{"formula": "Ag2GaSnS4", "sg": "I-4, #82", "xc": "DFT-r2SCAN", "net magnetic moment μ [Bohr magnetons per atom]": 0.11}